DFT results

## (11-20)-oriented TaMoN2 surface (space group P6_3/mmc), film thickness 5.8 Å
GGA-PBE results
DOS within ~0.2 eV of E_F: 0.413 states/eV per atom

## (11-20)-oriented VReB4 surface (space group P-6m2), film thickness 4.3 Å
GGA-PBEsol results
DOS within ~0.2 eV of E_F: 0.645 states/eV per atom

## (11-20)-oriented TaWN2 surface (space group P3m1), film thickness 4.5 Å
r²SCAN results
DOS within ~0.2 eV of E_F: 0.320 states/eV per atom

## (1 1 1)-oriented fluorite-type CoSi2 surface (space group Fm-3m), film thickness 15.3 Å
LDA results
DOS within ~0.2 eV of E_F: 0.468 states/eV per atom

## (0 0 1)-oriented C49 TiSi2 surface (space group Cmcm), film thickness 5.3 Å
GGA-PBE results
DOS within ~0.2 eV of E_F: 0.484 states/eV per atom

## (1 0 0)-oriented HfPtGe2 surface (space group Pmn2_1), film thickness 5.8 Å
GGA-PBEsol results
remark: doubtful
DOS within ~0.2 eV of E_F: 0.285 states/eV per atom

## (1 0 0)-oriented TiPdSi2 surface (space group Pmn2_1), film thickness 3.9 Å
GGA-PBEsol results
DOS within ~0.2 eV of E_F: 0.610 states/eV per atom

## CuO (space group P42/mmc), (101) surface, 5.0 Å film
GGA-PBEsol results
DOS within ~0.2 eV of E_F: 0.667 states/eV per atom

## theta-TaN (space group P-6m2), (11-20) surface, 5.9 Å film
GGA-PBE results
DOS within ~0.2 eV of E_F: 0.552 states/eV per atom

## (1 0 1)-oriented CoSn2 surface (space group I4/mcm), film thickness 6.1 Å
r2SCAN+rVV10 results
DOS within ~0.2 eV of E_F: 0.625 states/eV per atom

## L1₀-ordered AgAu
GGA-PBE results
DOS within ~0.2 eV of E_F: 0.246 states/eV per atom
average electron speed at the Fermi level: 11.47 10⁵ m/s

## PtNiGe (space group Pmmn)
GGA-PBEsol results
DOS within ~0.2 eV of E_F: 0.512 states/eV per atom
modulus of rigidity (Hill average): 52.93 GPa
Young's modulus (Voigt–Reuss–Hill average): 145.8 GPa
Poisson's ratio from the Hill-averaged bulk and shear moduli: 0.378
aggregate compressional wave velocity V_P: 4.514 km/s
transverse acoustic velocity v_T in polycrystalline form: 2.001 km/s

## In2GaS4 (space group P3m1), 2D sheet, thickness of 2 layers
PBEsol+D3(BJ) results
DOS within ~0.2 eV of E_F: 0.420 states/eV per atom

## 1T-TiSe2 (space group P-3m1)
r²SCAN results
DOS within ~0.2 eV of E_F: 0.244 states/eV per atom
average electron speed at the Fermi level: 3.920 10⁵ m/s

## Mn2Fe2Co (space group C2/m), (100) surface, 11.5 Å film
GGA-PBEsol results
DOS within ~0.2 eV of E_F: 1.243 states/eV per atom
near-E_F spin polarization: 20.51 %
maximum site-projected spin moment: 2.774 μ_B

## L12 PdCu3 (space group Pm-3m), (111) surface, 4.2 Å film
GGA-PBE results
remark: doubtful
DOS within ~0.2 eV of E_F: 0.434 states/eV per atom

## FeB-type TiSi (space group Pnma), (010) surface, 3.6 Å film
GGA-PBE results
DOS within ~0.2 eV of E_F: 0.853 states/eV per atom

## MgBi (space group P-6m2), (11-20) surface, 5.5 Å film
LDA results
DOS within ~0.2 eV of E_F: 0.462 states/eV per atom

## (10-10)-oriented ZrVC2 surface (space group R-3m), film thickness 3.6 Å
r²SCAN results
DOS within ~0.2 eV of E_F: 0.342 states/eV per atom

## (1 0 0)-oriented YRh2Ge2 surface (space group I4/mmm), film thickness 8.2 Å
r2SCAN+rVV10 results
DOS within ~0.2 eV of E_F: 0.535 states/eV per atom

## NiAs-type NiBi (space group P6_3/mmc)
LDA results
DOS within ~0.2 eV of E_F: 0.651 states/eV per atom

## (1 0 0)-oriented SbSe3 surface (space group P4/mmm), film thickness 5.8 Å
GGA-PBEsol results
remark: doubtful
DOS within ~0.2 eV of E_F: 0.508 states/eV per atom

## (0 0 1)-oriented Mg3Ru2 surface (space group P4_132), film thickness 5.2 Å
GGA-PBE results
DOS within ~0.2 eV of E_F: 0.566 states/eV per atom

## (1 1 1)-oriented cubic YSn3 surface, film thickness 8.1 Å
GGA-PBEsol results
DOS within ~0.2 eV of E_F: 0.497 states/eV per atom

## (1 1 0)-oriented PtNiSi2 surface (space group P4mm), film thickness 9.2 Å
GGA-PBEsol results
remark: doubtful: the cells may differ in a second way, such as a distortion that only some of them made, so their differences needn't come from the stated change
DOS within ~0.2 eV of E_F: 0.214 states/eV per atom

## TaMo3Se8 (space group Cm), 2D sheet, thickness of 2 layers
r2SCAN+D3(BJ) results
DOS within ~0.2 eV of E_F: 0.355 states/eV per atom

## (0 0 1)-oriented B27 FeB surface, film thickness 5.9 Å
GGA-PBE results
DOS within ~0.2 eV of E_F: 0.605 states/eV per atom
near-E_F spin polarization: -48.80 %
maximum site-projected spin moment: 1.971 μ_B

## (0001)-oriented AgMg3 surface (space group P6_3/mmc), film thickness 9.7 Å
LDA (VWN) results
remark: doubtful
DOS within ~0.2 eV of E_F: 0.385 states/eV per atom

## (0 1 0)-oriented CrVP2 surface (space group Imm2), film thickness 9.4 Å
WC results
remark: doubtful
DOS within ~0.2 eV of E_F: 0.820 states/eV per atom

## W2Mo (space group I4/mmm), (001) surface, 18.9 Å film
GGA-PBEsol results
DOS within ~0.2 eV of E_F: 0.791 states/eV per atom

## Pt, thin film exposing the (111) face, approximately 14 Å thick, with Cu on the outermost Pt sites
PW91 results
DOS within ~0.2 eV of E_F: 1.148 states/eV per atom

## B20 RhGe
GGA-PBE results
remark: doubtful
DOS within ~0.2 eV of E_F: 0.216 states/eV per atom